First-principles data

Compound	Symmetry	System	Theory	Remark	Result
WMoSi₄	Cmmm	(100) face, slab thickness = 4.6 Å	DFT (PBE)	-	density of states within about 0.2 eV of the Fermi level 0.728 states/eV per atom
ScAl₂N₃	P6₃mc	neutral Sc self-interstitial, calculated in a cell of 48 atoms	r2SCAN+rVV10	-	calculated widest gap near the Fermi level 1.757 eV; calculated gap between filled and empty levels 0.141 eV
In2AlPAs2	Cm	neutral As-on-In antisite, 30-atom cell	PBE0@PBE	-	calculated widest gap near the Fermi level 1.783 eV; calculated gap between filled and empty levels 1.783 eV
In₃Al₂P₅	R3m	(11-20) face, slab thickness = 6.1 Å	DFT (PBE)	doubtful: it includes the strain energy of another functional's geometry	surface energy 0.7 J/m2